{"formula": "K2NaMnO4", "sg": "Fddd, orthorhombic", "xc": "HSE06, on the structure from r²SCAN+U, of the electrons alone, at long wavelengths", "birefringence Δn": 0.025, "refractive index (RI)": 1.670}